Computed values

Calculations on LaPdHg intermetallic in No. 189 (crystal structure from r2SCAN) with HSE06 + Boltzmann transport with a constant relaxation time (remark: the same calculation in r2SCAN missed its lab check on Hall coefficients for a constant mean free path) yield a low-field Hall coefficient R0 for H ∥ a at T = 295 K of -2.02 ×10⁻¹⁰ m³/C, a 295 K low-field ordinary Hall coefficient (B along c, electrons negative, holes positive) of -3.57 ×10⁻¹⁰ m³/C and a low-field ordinary Hall constant at 295 K, averaged over field directions (positive if hole-like) of -2.54 ×10⁻¹⁰ m³/C.

With HSE06 + Boltzmann transport with a constant relaxation time, we obtain for MgNi6Si6 in P6/mmm (r2SCAN structure) (remark: the same calculation in r2SCAN missed its lab check on Hall coefficients for a constant mean free path; a component's sign depends on the scattering that is assumed; so anisotropic that a polycrystal's value can lie far from the mean) a low-field Hall coefficient R0 for H ∥ a at T = 295 K of -1.18 ×10⁻¹⁰ m³/C, a 295 K low-field ordinary Hall coefficient (B along c, electrons negative, holes positive) of -0.426 ×10⁻¹⁰ m³/C and a low-field ordinary Hall constant at 295 K, averaged over field directions (positive if hole-like) of -0.925 ×10⁻¹⁰ m³/C.

Calculations on RuSb in Pnma (r2SCAN structure, axes b < a < c) with r2SCAN+SOC + Boltzmann transport with a constant mean free path (remark: the same calculation in r2SCAN missed its lab check; a component's sign depends on the scattering that is assumed) yield a low-field Hall coefficient R0 for H ∥ a at T = 295 K of 2.33 ×10⁻¹⁰ m³/C, an ordinary Hall coefficient R0 at 295 K in a weak field parallel to b (negative for electron-like carriers) of 0.798 ×10⁻¹⁰ m³/C, a 295 K low-field ordinary Hall coefficient (B along c, electrons negative, holes positive) of 1.46 ×10⁻¹⁰ m³/C and a low-field ordinary Hall constant at 295 K, averaged over field directions (positive if hole-like) of 1.53 ×10⁻¹⁰ m³/C.

With LAK + Boltzmann transport with a constant relaxation time, we obtain for Nb3Se4 in P63/m (r2SCAN structure) (remark: the same calculation in r2SCAN missed its lab check on Hall coefficients for a constant mean free path; the mean Hall coefficient's sign depends on the scattering that is assumed; so anisotropic that a polycrystal's value can lie far from the mean) a low-field Hall coefficient R0 for H ∥ a at T = 295 K of -13.1 ×10⁻¹⁰ m³/C, a 295 K low-field ordinary Hall coefficient (B along c, electrons negative, holes positive) of 32.4 ×10⁻¹⁰ m³/C and a low-field ordinary Hall constant at 295 K, averaged over field directions (positive if hole-like) of 2.08 ×10⁻¹⁰ m³/C.

With HSE06 + Boltzmann transport with a constant relaxation time, we obtain for zirconium germanide (ZrGe2) in No. 63 (r2SCAN-optimized geometry with lattice parameters c < a < b) (remark: the same calculation in r2SCAN missed its lab check on Hall coefficients for a constant mean free path; so anisotropic that a polycrystal's value can lie far from the mean) a low-field Hall coefficient R0 for H ∥ a at T = 295 K of -29.2 ×10⁻¹⁰ m³/C, an ordinary Hall coefficient R0 at 295 K in a weak field parallel to b (negative for electron-like carriers) of -2.84 ×10⁻¹⁰ m³/C, a 295 K low-field ordinary Hall coefficient (B along c, electrons negative, holes positive) of -33.7 ×10⁻¹⁰ m³/C and a low-field ordinary Hall constant at 295 K, averaged over field directions (positive if hole-like) of -21.9 ×10⁻¹⁰ m³/C.

Calculations on ScNiGa2 intermetallic in No. 63 (relaxed using the r2SCAN functional, a the shortest axis and b the longest) with r2SCAN+SOC + Boltzmann transport with a constant relaxation time (remark: the same calculation in r2SCAN missed its lab check on Hall coefficients for a constant mean free path) yield a low-field Hall coefficient R0 for H ∥ a at T = 295 K of 0.437 ×10⁻¹⁰ m³/C, an ordinary Hall coefficient R0 at 295 K in a weak field parallel to b (negative for electron-like carriers) of 4.94 ×10⁻¹⁰ m³/C, a 295 K low-field ordinary Hall coefficient (B along c, electrons negative, holes positive) of 3.45 ×10⁻¹⁰ m³/C and a low-field ordinary Hall constant at 295 K, averaged over field directions (positive if hole-like) of 2.94 ×10⁻¹⁰ m³/C.

With HSE06 + Boltzmann transport with a constant relaxation time, we obtain for o-ZrRuP (after r2SCAN structural relaxation, unit cell with b < a < c) (remark: the same calculation in r2SCAN missed its lab check on Hall coefficients for a constant mean free path) a low-field Hall coefficient R0 for H ∥ a at T = 295 K of -0.687 ×10⁻¹⁰ m³/C, an ordinary Hall coefficient R0 at 295 K in a weak field parallel to b (negative for electron-like carriers) of 0.511 ×10⁻¹⁰ m³/C, a 295 K low-field ordinary Hall coefficient (B along c, electrons negative, holes positive) of -0.380 ×10⁻¹⁰ m³/C and a low-field ordinary Hall constant at 295 K, averaged over field directions (positive if hole-like) of -0.186 ×10⁻¹⁰ m³/C.

Calculations on AlB2-type BaGa2 in No. 191 (crystal structure from r2SCAN) with PBEsol + Boltzmann transport with a constant relaxation time (remark: the same calculation in r2SCAN missed its lab check on Hall coefficients for a constant mean free path; the mean Hall coefficient's sign depends on the scattering that is assumed; so anisotropic that a polycrystal's value can lie far from the mean) yield a low-field Hall coefficient R0 for H ∥ a at T = 295 K of -9.72 ×10⁻¹⁰ m³/C, a 295 K low-field ordinary Hall coefficient (B along c, electrons negative, holes positive) of 43.1 ×10⁻¹⁰ m³/C and a low-field ordinary Hall constant at 295 K, averaged over field directions (positive if hole-like) of 7.88 ×10⁻¹⁰ m³/C.

With PBEsol + Boltzmann transport with a constant mean free path, we obtain for CsCl-type LiAg in No. 221 (crystal structure from r2SCAN) (remark: the same calculation in r2SCAN missed its lab check) a weak-field ordinary Hall coefficient at 295 K of -1.24 ×10⁻¹⁰ m³/C.

With PBEsol + Boltzmann transport with a constant mean free path, we obtain for tantalum palladium selenide (Ta2PdSe6) in No. 12 (relaxed using the r2SCAN functional, b the shortest axis and a the longest) (remark: the same calculation in r2SCAN missed its lab check; without dispersion, so weakly bound layers or chains may lie too far apart; the mean Hall coefficient's sign depends on the scattering that is assumed; so anisotropic that a polycrystal's value can lie far from the mean; numerically unsure, as it hardly conducts in one direction) a low-field ordinary Hall constant at 295 K, averaged over field directions (positive if hole-like) of -0.765 ×10⁻¹⁰ m³/C.

Calculations on zirconium nickel silicide (ZrNi2Si2) in No. 139 (crystal structure from r2SCAN) with r2SCAN+SOC + Boltzmann transport with a constant mean free path (remark: the same calculation in r2SCAN missed its lab check) yield a low-field Hall coefficient R0 for H ∥ a at T = 295 K of 0.984 ×10⁻¹⁰ m³/C, a 295 K low-field ordinary Hall coefficient (B along c, electrons negative, holes positive) of 0.196 ×10⁻¹⁰ m³/C and a low-field ordinary Hall constant at 295 K, averaged over field directions (positive if hole-like) of 0.721 ×10⁻¹⁰ m³/C.

With LAK + Boltzmann transport with a constant relaxation time, we obtain for Heusler MgNi2In (crystal structure from r2SCAN) (remark: the same calculation in r2SCAN missed its lab check on Hall coefficients for a constant mean free path; the mean Hall coefficient's sign depends on the scattering that is assumed) a weak-field ordinary Hall coefficient at 295 K of 0.440 ×10⁻¹⁰ m³/C.

Calculations on tin phosphide (Sn4P3) in No. 166 (crystal structure from r2SCAN) with HSE06 + Boltzmann transport with a constant mean free path (remark: the same calculation in r2SCAN missed its lab check; the mean Hall coefficient's sign depends on the scattering that is assumed) yield a low-field Hall coefficient R0 for H ∥ a at T = 295 K of 2.70 ×10⁻¹⁰ m³/C, a 295 K low-field ordinary Hall coefficient (B along c, electrons negative, holes positive) of 3.97 ×10⁻¹⁰ m³/C and a low-field ordinary Hall constant at 295 K, averaged over field directions (positive if hole-like) of 3.12 ×10⁻¹⁰ m³/C.

With r2SCAN + Boltzmann transport with a constant relaxation time, we obtain for platinum tin phosphide (Pt5SnP) in No. 123 (crystal structure from r2SCAN) (remark: this method missed its lab check on Hall coefficients for a constant mean free path; the lattice has imaginary phonons at 295 K in one or more functionals; a component's sign depends on the scattering that is assumed) a low-field Hall coefficient R0 for H ∥ a at T = 295 K of 1.33 ×10⁻¹⁰ m³/C, a 295 K low-field ordinary Hall coefficient (B along c, electrons negative, holes positive) of -3.13 ×10⁻¹⁰ m³/C and a low-field ordinary Hall constant at 295 K, averaged over field directions (positive if hole-like) of -0.153 ×10⁻¹⁰ m³/C.

With LAK + Boltzmann transport with a constant mean free path, we obtain for Zr2PdH2 in I4/mmm (r2SCAN structure) (remark: the same calculation in r2SCAN missed its lab check) a low-field Hall coefficient R0 for H ∥ a at T = 295 K of -1.02 ×10⁻¹⁰ m³/C, a 295 K low-field ordinary Hall coefficient (B along c, electrons negative, holes positive) of 0.152 ×10⁻¹⁰ m³/C and a low-field ordinary Hall constant at 295 K, averaged over field directions (positive if hole-like) of -0.632 ×10⁻¹⁰ m³/C.

With PBEsol + Boltzmann transport with a constant mean free path, we obtain for Ca3TlN in Pm-3m (r2SCAN structure) (remark: the same calculation in r2SCAN missed its lab check; the mean Hall coefficient's sign depends on the scattering that is assumed) a weak-field ordinary Hall coefficient at 295 K of -0.384 ×10⁻¹⁰ m³/C.

Calculations on Ca2Cu2Ga intermetallic in No. 71 (structure optimized with r2SCAN, axes chosen so that c > b > a) with HSE06 + Boltzmann transport with a constant relaxation time (remark: the same calculation in r2SCAN missed its lab check on Hall coefficients for a constant mean free path; the mean Hall coefficient's sign depends on the scattering that is assumed; so anisotropic that a polycrystal's value can lie far from the mean) yield a low-field Hall coefficient R0 for H ∥ a at T = 295 K of -4.72 ×10⁻¹⁰ m³/C, an ordinary Hall coefficient R0 at 295 K in a weak field parallel to b (negative for electron-like carriers) of 0.061 ×10⁻¹⁰ m³/C, a 295 K low-field ordinary Hall coefficient (B along c, electrons negative, holes positive) of 0.946 ×10⁻¹⁰ m³/C and a low-field ordinary Hall constant at 295 K, averaged over field directions (positive if hole-like) of -1.24 ×10⁻¹⁰ m³/C.

With HSE06 + Boltzmann transport with a constant relaxation time, we obtain for Sr3In11 intermetallic in No. 71 (structure optimized with r2SCAN, axes chosen so that c > b > a) (remark: the same calculation in r2SCAN missed its lab check on Hall coefficients for a constant mean free path; a component's sign depends on the scattering that is assumed) a low-field Hall coefficient R0 for H ∥ a at T = 295 K of 5.11 ×10⁻¹⁰ m³/C, an ordinary Hall coefficient R0 at 295 K in a weak field parallel to b (negative for electron-like carriers) of 5.79 ×10⁻¹⁰ m³/C, a 295 K low-field ordinary Hall coefficient (B along c, electrons negative, holes positive) of 1.45 ×10⁻¹⁰ m³/C and a low-field ordinary Hall constant at 295 K, averaged over field directions (positive if hole-like) of 4.12 ×10⁻¹⁰ m³/C.

With r2SCAN+SOC + Boltzmann transport with a constant relaxation time, we obtain for YWC2 in Pnma (r2SCAN structure, axes b < a < c) (remark: the same calculation in r2SCAN missed its lab check on Hall coefficients for a constant mean free path; the mean Hall coefficient's sign depends on the scattering that is assumed; so anisotropic that a polycrystal's value can lie far from the mean) a low-field Hall coefficient R0 for H ∥ a at T = 295 K of 1.25 ×10⁻¹⁰ m³/C, an ordinary Hall coefficient R0 at 295 K in a weak field parallel to b (negative for electron-like carriers) of -9.31 ×10⁻¹⁰ m³/C, a 295 K low-field ordinary Hall coefficient (B along c, electrons negative, holes positive) of 7.77 ×10⁻¹⁰ m³/C and a low-field ordinary Hall constant at 295 K, averaged over field directions (positive if hole-like) of -0.095 ×10⁻¹⁰ m³/C.

With r2SCAN + Boltzmann transport with a constant relaxation time, we obtain for Ti2CS MAX phase (crystal structure from r2SCAN) (remark: this method missed its lab check on Hall coefficients for a constant mean free path) a low-field Hall coefficient R0 for H ∥ a at T = 295 K of -18.7 ×10⁻¹⁰ m³/C, a 295 K low-field ordinary Hall coefficient (B along c, electrons negative, holes positive) of -11.0 ×10⁻¹⁰ m³/C and a low-field ordinary Hall constant at 295 K, averaged over field directions (positive if hole-like) of -16.1 ×10⁻¹⁰ m³/C.

With HSE06 + Boltzmann transport with a constant relaxation time, we obtain for lutetium thallium carbide (Lu3TlC) in No. 221 (crystal structure from r2SCAN) (remark: the same calculation in r2SCAN missed its lab check on Hall coefficients for a constant mean free path; its Fermi surface is small, so slight doping could change this greatly) a weak-field ordinary Hall coefficient at 295 K of -109 ×10⁻¹⁰ m³/C.

With PBEsol + Boltzmann transport with a constant relaxation time, we obtain for Na2Au in I4/mcm (r2SCAN structure) (remark: the same calculation in r2SCAN missed its lab check on Hall coefficients for a constant mean free path; a component's sign depends on the scattering that is assumed; so anisotropic that a polycrystal's value can lie far from the mean) a low-field Hall coefficient R0 for H ∥ a at T = 295 K of -1.37 ×10⁻¹⁰ m³/C, a 295 K low-field ordinary Hall coefficient (B along c, electrons negative, holes positive) of 1.36 ×10⁻¹⁰ m³/C and a low-field ordinary Hall constant at 295 K, averaged over field directions (positive if hole-like) of -0.461 ×10⁻¹⁰ m³/C.

Calculations on tantalum nickel phosphide (TaNiP2) in No. 62 (after r2SCAN structural relaxation, unit cell with b < a < c) with PBEsol + Boltzmann transport with a constant mean free path (remark: the same calculation in r2SCAN missed its lab check) yield a low-field Hall coefficient R0 for H ∥ a at T = 295 K of 11.1 ×10⁻¹⁰ m³/C, an ordinary Hall coefficient R0 at 295 K in a weak field parallel to b (negative for electron-like carriers) of 2.78 ×10⁻¹⁰ m³/C, a 295 K low-field ordinary Hall coefficient (B along c, electrons negative, holes positive) of 2.33 ×10⁻¹⁰ m³/C and a low-field ordinary Hall constant at 295 K, averaged over field directions (positive if hole-like) of 5.39 ×10⁻¹⁰ m³/C.

With HSE06 + Boltzmann transport with a constant mean free path, we obtain for YNi2P2 in I4/mmm (r2SCAN structure) (remark: the same calculation in r2SCAN missed its lab check) a low-field Hall coefficient R0 for H ∥ a at T = 295 K of 2.66 ×10⁻¹⁰ m³/C, a 295 K low-field ordinary Hall coefficient (B along c, electrons negative, holes positive) of 2.99 ×10⁻¹⁰ m³/C and a low-field ordinary Hall constant at 295 K, averaged over field directions (positive if hole-like) of 2.77 ×10⁻¹⁰ m³/C.

With LAK + Boltzmann transport with a constant relaxation time, we obtain for Cs in Fm-3m (r2SCAN structure) (remark: the same calculation in r2SCAN missed its lab check on Hall coefficients for a constant mean free path) a weak-field ordinary Hall coefficient at 295 K of -7.38 ×10⁻¹⁰ m³/C.

With LAK + Boltzmann transport with a constant relaxation time, we obtain for LaNiGa intermetallic in No. 14 (structure optimized with r2SCAN, axes chosen so that c > b > a) (remark: the same calculation in r2SCAN missed its lab check on Hall coefficients for a constant mean free path) a low-field ordinary Hall constant at 295 K, averaged over field directions (positive if hole-like) of 1.77 ×10⁻¹⁰ m³/C.

Calculations on bismuth rhenium oxide (BiRe2O6) in No. 15 (relaxed using the r2SCAN functional, b the shortest axis and a the longest) with HSE06 + Boltzmann transport with a constant mean free path (remark: the same calculation in r2SCAN missed its lab check; so anisotropic that a polycrystal's value can lie far from the mean) yield a low-field ordinary Hall constant at 295 K, averaged over field directions (positive if hole-like) of -9.26 ×10⁻¹⁰ m³/C.

Calculations on PtIn2 intermetallic in No. 225 (crystal structure from r2SCAN) with PBEsol + Boltzmann transport with a constant mean free path (remark: the same calculation in r2SCAN missed its lab check) yield a weak-field ordinary Hall coefficient at 295 K of 0.638 ×10⁻¹⁰ m³/C.

With LAK + Boltzmann transport with a constant mean free path, we obtain for MoSi2-type Zr2Pd in I4/mmm (r2SCAN structure) (remark: the same calculation in r2SCAN missed its lab check) a low-field Hall coefficient R0 for H ∥ a at T = 295 K of 2.56 ×10⁻¹⁰ m³/C, a 295 K low-field ordinary Hall coefficient (B along c, electrons negative, holes positive) of -0.867 ×10⁻¹⁰ m³/C and a low-field ordinary Hall constant at 295 K, averaged over field directions (positive if hole-like) of 1.41 ×10⁻¹⁰ m³/C.

With LAK + Boltzmann transport with a constant relaxation time, we obtain for hcp Hf in No. 194 (crystal structure from r2SCAN) (remark: the same calculation in r2SCAN missed its lab check on Hall coefficients for a constant mean free path) a low-field Hall coefficient R0 for H ∥ a at T = 295 K of -2.73 ×10⁻¹⁰ m³/C, a 295 K low-field ordinary Hall coefficient (B along c, electrons negative, holes positive) of -0.547 ×10⁻¹⁰ m³/C and a low-field ordinary Hall constant at 295 K, averaged over field directions (positive if hole-like) of -2.00 ×10⁻¹⁰ m³/C.

With PBEsol + Boltzmann transport with a constant relaxation time, we obtain for L12 Cu3Au (crystal structure from r2SCAN) (remark: the same calculation in r2SCAN missed its lab check on Hall coefficients for a constant mean free path; the mean Hall coefficient's sign depends on the scattering that is assumed) a weak-field ordinary Hall coefficient at 295 K of 0.164 ×10⁻¹⁰ m³/C.

Calculations on Mg2Ir5SiB2 in P4/mbm (r2SCAN structure) with LAK + Boltzmann transport with a constant mean free path (remark: the same calculation in r2SCAN missed its lab check; the mean Hall coefficient's sign depends on the scattering that is assumed; so anisotropic that a polycrystal's value can lie far from the mean) yield a low-field Hall coefficient R0 for H ∥ a at T = 295 K of 4.14 ×10⁻¹⁰ m³/C, a 295 K low-field ordinary Hall coefficient (B along c, electrons negative, holes positive) of -9.88 ×10⁻¹⁰ m³/C and a low-field ordinary Hall constant at 295 K, averaged over field directions (positive if hole-like) of -0.533 ×10⁻¹⁰ m³/C.